First-principles data

TlAgScCl₆ (C2) by r²SCAN+rVV10 shifted to the HSE06 gap → n∞ 2.31, optical permittivity ε_opt 5.32, RI at 589 nm 1.78, Δn(λ → ∞) 0.625, birefringence Δn at 589 nm 0.556, photon energy hν at the 1 per micron onset of direct absorption 1.18 eV